First-principles data

[r²SCAN+SOC] HfZr2 (P6/mmm), -1.5% biaxial strain in the (0001) plane: computed energy band gap = 0.00 eV; vs observed: unstrained HfZr2 (phase not stated): band gap = 0 eV (a metal, no gap)
[DD-RSH-CAM] Cd2ZnTe3 (Cmc21): computed energy band gap = 2.01 eV